the gas-phase ligand exchange TaF5 + BBr3 → TaBrF4 + BBr2F was studied in ωB97X-D3(BJ), where its transition-state entropy at 298 K and 1 bar (relative to the separated reactants, singlet path) equals -168.4 J/(mol K) and its zero-point contribution to the transition-state enthalpy (relative to the separated reactants, singlet path) equals 0.7 kJ/mol.